DFT results

Zr2SeS (Ama2)
functional: r2SCAN meta-GGA
remark: doubtful: it includes the strain energy of another functional's geometry
formation energy from the elements: -1.50 eV per atom

Au2AgIn (I4/mmm)
functional: MS1
formation energy from the elements: -0.16 eV per atom

ZrSn5N8 (R-3m)
functional: DFT (PBEsol)
formation energy from the elements: -0.18 eV per atom

BaLuCuNiO5 (P4mm)
functional: rSCAN
remark: doubtful: it includes the strain energy of another functional's geometry
formation energy from the elements: -2.21 eV per atom

Ru6PtPd (Fm-3m)
functional: PET-OMat-S (machine-learned potential)
formation energy from the elements: 0.16 eV per atom

HfZr3Pb2As2 (P-3m1), P-3m1 ordering, 0% unlike pairs
functional: DFT (PBEsol)
formation energy from the elements: -0.68 eV per atom

Zr4GaSi (I422)
functional: PET-OMAD-S (machine-learned potential)
formation energy from the elements: -0.68 eV per atom

YIn2As3 (I4/mmm)
functional: r2SCAN meta-GGA
formation energy from the elements: -0.65 eV per atom

SbAl4BAs6 (P3m1)
functional: OFR2
formation energy from the elements: -0.16 eV per atom

IrCo3Ag (R3m)
functional: DFT (PBEsol)
formation energy from the elements: 0.22 eV per atom

HfTiGe2O8 (C2/m)
functional: WC
remark: doubtful: it includes the strain energy of another functional's geometry
formation energy from the elements: -2.48 eV per atom

Ag2CdBr2I2 (P1)
functional: DFT-LDA
formation energy from the elements: -0.66 eV per atom

Ge2Si7C (Imm2)
functional: r2SCAN meta-GGA
formation energy from the elements: 0.21 eV per atom

Ir4HgTl3 (P4/mmm)
functional: r2SCAN meta-GGA
formation energy from the elements: 0.58 eV per atom

NaScTa2O6 (Fm-3m)
functional: DFT (PBEsol)
formation energy from the elements: -2.57 eV per atom

LaPt3Ge (P4mm)
functional: OFR2
formation energy from the elements: -0.97 eV per atom

GaSbO4 (C2/m)
functional: DFT (PBEsol)
formation energy from the elements: -1.60 eV per atom

PtPd2Cu (P4/mmm)
functional: DFT (PBEsol)
formation energy from the elements: -0.08 eV per atom

KTe3 (C2/m)
functional: OFR2
remark: doubtful: it includes the strain energy of another functional's geometry
formation energy from the elements: -0.42 eV per atom

VMoPtNi (Pmmm)
functional: WC
remark: doubtful: it includes the strain energy of another functional's geometry
formation energy from the elements: -0.29 eV per atom

Ta2WMoN4 (P3m1)
functional: DFT-LDA
formation energy from the elements: -1.35 eV per atom

VAu (P4/mmm)
functional: DFT-LDA
remark: not the ground state; doubtful
formation energy from the elements: 0.03 eV per atom

Ni5PbGe (P4/mmm)
functional: DFT-LDA
formation energy from the elements: -0.06 eV per atom

Ta5W2 (R-3m)
functional: PET-MAD-S 1.6 (machine-learned potential)
formation energy from the elements: -0.05 eV per atom

ScV2Ga4 (I4/mmm)
functional: DFT (PBEsol)
formation energy from the elements: -0.47 eV per atom

Zn3Hg5Se4Te4 (Cm), P1 ordering, 50% unlike pairs
functional: PET-MAD-S 1.6 (machine-learned potential)
formation energy from the elements: -0.38 eV per atom

LiPrS2 (R-3m)
functional: DFT (PBEsol)
formation energy from the elements: -1.79 eV per atom

CGe8Si3 (P3m1)
functional: r2SCAN meta-GGA
formation energy from the elements: 0.25 eV per atom

NbRu2Ag (P4/mmm)
functional: r2SCAN meta-GGA
formation energy from the elements: 0.11 eV per atom

Sn2S3Se (P-1)
functional: PET-OMat-S+D3(BJ) (machine-learned potential)
formation energy from the elements: -0.50 eV per atom

Ti4Al2Sn5Ge (Cm)
functional: PET-OMat-S (machine-learned potential)
formation energy from the elements: -0.25 eV per atom

FeRhPtAu5 (Pmm2)
functional: HSE06 hybrid DFT
formation energy from the elements: 0.00 eV per atom